Computed values

Within RPBE-D3//r²SCAN+rVV10, TaF$_{5}$ on α-cristobalite SiO$_{2}$(101) with 2.4 trimethylsiloxy and 2.4 OH groups per nm² (non-dissociative adsorption, θ = 0.61 nm⁻²) (remark: not checked against measurements; distant slab atoms move, so it may depend on the cell's size; one of several forms of this termination; counts from the monomer, though the vapour can be largely dimers) is found to have an adsorption energy (negative if bound) of -0.78 eV.
Within scalar-relativistic CCSD(T), a single gas-phase pair of neutral Cs and Lu atoms (ΔE = E$_{pair}$ − ΣE_atom, lowest electronic state identified) (remark: not checked against measurements) is found to have an interaction energy at a separation of 2 Å of 9.062 eV, an interaction energy at a separation of 2.4 Å of 2.468 eV, an interaction energy at a separation of 2.6 Å of 1.256 eV, an interaction energy at a separation of 2.8 Å of 0.589 eV, an interaction energy at a separation of 3 Å of 0.213 eV and an interaction energy at a separation of 3.25 Å of -0.017 eV.